Calculated properties

Calculations on the mean line of the regular Se atoms inside the monolayer WSe2 in a stack of amorphous Al2O3 on single-layer WSe2 with PBEsol on HSE06+D3(BJ) geometries (remark: one small model of the interface) yield a standard deviation over atoms of the initial-state Se 3d shift of 0.05 eV.